First-principles data

Task: estimate the DFT-PBEsol result for HfWO5 (space group Pmma) (at 10 GPa).
Answer: longest Hf bond length in the first coordination shell 2.408 angstrom and dilatation ΔV/V -4.284 %

Task: estimate the PBE+D3(BJ) result for HfSnSe3Te (space group Cm) (+1% biaxial strain in the (100) plane).
Answer: longest Hf bond length in the first coordination shell 2.965 angstrom and strain perpendicular to the (100) plane -1.086 %

Q: What does DFT-PBEsol give for ordered Hf0.25Zr0.75O2 (space group P-42m, No. 111) (-3% equibiaxial strain in (110), other strain components zero) (remark: doubtful)?
A: The longest Hf bond length in the first coordination shell is 2.043 angstrom.

Task: estimate the DFT-PBE result for Sn3HfF10 (space group Pmmm).
Answer: longest Hf bond length in the first coordination shell 2.203 angstrom

Task: estimate the DFT-PBEsol result for the hafnium vanadium selenide HfVSe4 (space group Cmmm, No. 65).
Answer: longest Hf bond length in the first coordination shell 2.679 angstrom

Task: estimate the DFT-r2SCAN result for ordered Hf0.25Zr0.5Ti0.25Si (space group Pmm2, No. 25) (under an applied pressure of 6 GPa).
Answer: longest Hf bond length in the first coordination shell 3.047 angstrom and dilatation ΔV/V -4.637 %

Task: estimate the DFT-r2SCAN result for ordered Hf0.5Ti0.5Si (space group P21/m, No. 11) ((001) biaxial strain, ε = -1.2%).
Answer: longest Hf bond length in the first coordination shell 2.822 angstrom and strain perpendicular to the (001) plane 1.038 %

Q: What does DFT-PBEsol give for ordered Hf0.25Zr0.75N (space group C2/m, No. 12) (under uniaxial strain of +2.4% in the [100] direction)?
A: The longest Hf bond length in the first coordination shell is 2.285 angstrom and the average strain perpendicular to the loading direction is -0.680 %.